We ran DFT-PBEsol on the (010) surface of BaYNO in Pca2₁ (8.4 Å film) and found that its γ_surf is 0.4 J m-2.

We ran hybrid DFT (HSE06) on the (110) surface of TaMo in I4/mmm (14.4 Å film) (remark: doubtful: it includes the strain energy of another functional's geometry) and found that its γ_surf is 3.5 J m-2.

When the (112̄0) surface of BaAuO₂ in P6₃/mmc (6.3 Å film) is calculated with DFT (r2SCAN), the γ_surf is 0.4 J m-2.

When the (101) surface of Ti₃FeIr₂ in P4/mmm (5.6 Å film) is calculated with PET-OMat-S (machine-learned potential), the γ_surf is 2.3 J m-2.

When the (100) surface of CsCu5Se3 in Pmma (19.8 Å film) is calculated with DFT-PBEsol, the γ_surf is 0.5 J m-2.

We ran r2SCAN+SOC on the (010) surface of PtSbSe in Pmn21 (5.2 Å film) (remark: doubtful: it includes the strain energy of another functional's geometry) and found that its γ_surf is 1.3 J m-2.

We ran SevenNet-0 (machine-learned potential) on the (001) surface of PtNi₃Si₄ in P2₁/m (11.3 Å film) and found that its γ_surf is 1.1 J m-2.

We ran MACE-MPA-0 (machine-learned potential) on the (101) surface of Fe2PtPdNi2 in P4/mmm (10.2 Å film) and found that its γ_surf is 2.0 J m-2.

We ran hybrid DFT (HSE06) on the (001) surface of CrB-type yttrium monosilicide (5.7 Å film) (remark: doubtful: it includes the strain energy of another functional's geometry) and found that its γ_surf is 1.3 J m-2.

We ran DFT-PBEsol on the (112̄0) surface of SnHgS₂ in R3̄m (7.3 Å film) and found that its γ_surf is 0.4 J m-2.

When the (110) surface of NbNi in P4/mmm (7.6 Å film) is calculated with DFT (LDA) (remark: doubtful: it includes the strain energy of another functional's geometry), the γ_surf is 2.7 J m-2.

When the (010) surface of InGaAl₂N₄ in C2/m (7.5 Å film) is calculated with PET-OMat-S (machine-learned potential), the γ_surf is 1.9 J m-2.

When the (100) surface of SrRuSb2 in P4/nmm (6.5 Å film) is calculated with PET-OMAD-S (machine-learned potential), the γ_surf is 0.9 J m-2.

When the (112̄0) surface of NaTbS₂ in R3̄m (7.9 Å film) is calculated with SevenNet-0 (machine-learned potential), the γ_surf is 0.8 J m-2.

When the (101̄0) surface of MgAgCl₃ in P3̄1m (5.7 Å film) is calculated with DFT (r2SCAN), the γ_surf is 0.3 J m-2.

When the (010) surface of Mg₆SSe₅ in C2/m (11.5 Å film) is calculated with optB86b-vdW (remark: doubtful: it includes the strain energy of another functional's geometry), the γ_surf is 0.9 J m-2.

When the (110) surface of Nb10C7 in C2/m (9.7 Å film) is calculated with DFT (r2SCAN) (remark: doubtful: it includes the strain energy of another functional's geometry), the γ_surf is 3.6 J m-2.

We ran DFT-PBEsol on the (100) surface of Au₈Zn₂Sn in C2/m (21.2 Å film) and found that its γ_surf is 1.1 J m-2.

We ran DFT-PBEsol on the (010) surface of La5Sn2Ge in Pbam (12.7 Å film) and found that its γ_surf is 0.9 J m-2.

We ran DFT (LDA) on the (010) surface of AgAlS₂ (silver aluminum sulfide) in Pna2₁ (3.9 Å film) (remark: doubtful: it includes the strain energy of another functional's geometry) and found that its γ_surf is 0.5 J m-2.

When the (110) surface of Pd₈Sn in I4/mmm (17.6 Å film) is calculated with DFT (LDA) (remark: doubtful: it includes the strain energy of another functional's geometry), the γ_surf is 2.1 J m-2.

When the (010) surface of ordered Mg₀.₅Zn₀.₅Se in Pmc2₁ (7.1 Å film) is calculated with MS0 (remark: doubtful: it includes the strain energy of another functional's geometry), the γ_surf is 0.5 J m-2.

We ran DFT (r2SCAN) on the (001) surface of NiAu₂Sn₄ in C2/m (11.5 Å film) and found that its γ_surf is 0.9 J m-2.

We ran DFT-PBEsol on the (101̄1) surface of Ru₅Ni₂ in R3̄m (11.4 Å film) and found that its γ_surf is 2.9 J m-2.

We ran hybrid DFT (HSE06) on the (100) surface of orthorhombic perovskite SrNbO₃ (11.3 Å film) (remark: doubtful: it includes the strain energy of another functional's geometry) and found that its γ_surf is 1.3 J m-2.

We ran DFT (r2SCAN) on the (010) surface of UMoC₂ in Pnma (7.9 Å film) and found that its γ_surf is 3.0 J m-2.

We ran r2SCAN+rVV10+SOC on the (001) surface of Sc₂Te₃ (scandium(III) telluride) in Fddd (6.1 Å film) (remark: doubtful: it includes the strain energy of another functional's geometry) and found that its γ_surf is 0.5 J m-2.

We ran DFT-PBEsol on the (100) surface of Sr3As2 in Immm (6.8 Å film) and found that its γ_surf is 0.8 J m-2.

We ran hybrid DFT (HSE06) on the (110) surface of PtCu₄ in I4/mmm (7.7 Å film) (remark: doubtful: it includes the strain energy of another functional's geometry) and found that its γ_surf is 1.6 J m-2.

When the (100) surface of RbKCaH₄ in I4mm (4.4 Å film) is calculated with DFT (LDA) (remark: doubtful: it includes the strain energy of another functional's geometry), the γ_surf is 0.4 J m-2.

We ran PET-MAD-S 1.6 (machine-learned potential) on the (11-20) surface of CsLiHgF6 in P312 (5.5 Å film) (remark: doubtful: the cells may differ in a second way, such as a distortion that only some of them made, so their differences needn't come from the stated change) and found that its γ_surf is 0.3 J m-2.

We ran HSE12s on the (110) surface of Ti3MoRh2 in P4/mmm (6.6 Å film) (remark: doubtful: it includes the strain energy of another functional's geometry) and found that its γ_surf is 2.4 J m-2.